First-principles data

crystal & symmetry & case & method & remark & substitution energy [eV] \\
\hline
In$_{2}$N$_{3}$Ti$_{5}$ & R-3m, no. 166 & In-site Pb ($\mathrm{Pb_{In}}$), 1/8 substitution & PBEsol & - & 0.7 \\
Al$_{4}$Au$_{3}$Ca$_{2}$In & P-4m2, no. 115 & In-site Hg ($\mathrm{Hg_{In}}$), 1/4 substitution & WC & doubtful: it includes the strain energy of another functional's geometry & -0.5 \\
Al$_{5}$W & P6$_{3}$22, no. 182 & W-site Hf ($\mathrm{Hf_{W}}$), 1/6 substitution & LAK & doubtful: it includes the strain energy of another functional's geometry & 0.2 \\
GeN$_{2}$Ti$_{4}$ & Cmcm, no. 63 & Ge-site In ($\mathrm{In_{Ge}}$), 1/6 substitution & HSE06 & - & 1.9 \\
Bi$_{2}$O$_{9}$Si$_{3}$ & P6$_{3}$/m, no. 176 & O-site Se ($\mathrm{Se_{O}}$) (next to 2 Si), 1/18 substitution & PBEsol+D3 & doubtful: it includes the strain energy of another functional's geometry & 4.8 \\
CaGa2As2O7 & R32 & F substituting for O (2-fold site), 1 in 21 & r²SCAN+rVV10 & - & 1.4 \\
Cd$_{2}$Mg$_{3}$Te$_{6}$Zn & P-4m2, no. 115 & Te-site As ($\mathrm{As_{Te}}$) (site 2 of 3), 1/24 substitution & r2SCAN & - & 1.9 \\
PTa & I4$_{1}$md, no. 109 & P-site Cl ($\mathrm{Cl_{P}}$), 1/18 substitution & LDA & doubtful: it includes the strain energy of another functional's geometry & 1.5 \\
tetragonal O$_{3}$SrTi & I4/mcm, no. 140 & Ti-site Pb ($\mathrm{Pb_{Ti}}$), 1/8 substitution & BEEF-vdW & - & 7.9 \\
BaMg$_{2}$P$_{2}$ & I4/mmm, no. 139 & P-site Te ($\mathrm{Te_{P}}$), 1/18 substitution & r²SCAN+D3(BJ)-ATM & doubtful & 0.4 \\
NbS$_{3}$SeSn & P3m1, no. 156 & Sn-site Pb ($\mathrm{Pb_{Sn}}$) (next to 6 S), 1/6 substitution & rVV10 & - & 1.4 \\
α-Si3N4 & P31c & Se substituting for Si (site 1 of 2), 1 in 12 & BLYP+D3 & doubtful: it includes the strain energy of another functional's geometry & 8.5 \\
As$_{2}$GeTe$_{4}$ & R-3m, no. 166 & Ge-site In ($\mathrm{In_{Ge}}$), 1/4 substitution & SG4 & doubtful: it includes the strain energy of another functional's geometry & -0.1 \\
BeAg2SiTe4 & I-4 & Sn substituting for Si, 1 in 4 & PET-OMat-S (machine-learned potential) & - & -0.3 \\
Cu$_{3}$Zn & P6$_{3}$/mmc, no. 194 & Zn-site Al ($\mathrm{Al_{Zn}}$), 1/6 substitution & BEEF-vdW & doubtful: it includes the strain energy of another functional's geometry & -0.5 \\
Th3P4-type As$_{4}$Pa$_{3}$ & - & As-site P ($\mathrm{P_{As}}$), 1/16 substitution & PBEsol & - & -0.4 \\
Y5Sn3 & P63/mcm & As substituting for Sn, 1 in 12 & BEEF-vdW & doubtful: it includes the strain energy of another functional's geometry & -0.8 \\
Ag2AlGaTe4 & I-4 & Ge substituting for Al, 1 in 4 & WC & doubtful: it includes the strain energy of another functional's geometry & 1.5 \\
Mo$_{7}$Nb & P4/mmm, no. 123 & Mo-site W ($\mathrm{W_{Mo}}$) (site 1 of 4), 1/28 substitution & r2SCAN & - & 0.0 \\
Li2ZnGeSe4 & Pc & Na substituting for Li (site 1 of 2), 1 in 8 & r²SCAN+rVV10 & - & 0.3 \\
ordered Ga$_{0.4}$Al$_{0.6}$P$_{0.6}$Sb$_{0.4}$ & Cm, no. 8 & Ga-site Zn ($\mathrm{Zn_{Ga}}$) (site 1 of 2), 1/6 substitution & HSE06 & doubtful: it includes the strain energy of another functional's geometry & 0.7 \\
C$_{5}$MoTi$_{4}$ & R-3m, no. 166 & Ti-site Sc ($\mathrm{Sc_{Ti}}$) (site 1 of 2), 1/16 substitution & HSE06 & doubtful: it includes the strain energy of another functional's geometry & 1.3 \\
Mg$_{2}$Pd$_{5}$Y & I4/mmm, no. 139 & Mg-site Zn ($\mathrm{Zn_{Mg}}$), 1/8 substitution & HSE06 & doubtful: it includes the strain energy of another functional's geometry & 0.2 \\
NbS$_{7}$SeSn$_{3}$ & P3m1, no. 156 & Sn-site Bi ($\mathrm{Bi_{Sn}}$) (site 3 of 3), 1/9 substitution & r²SCAN+D3(BJ) & - & 1.5 \\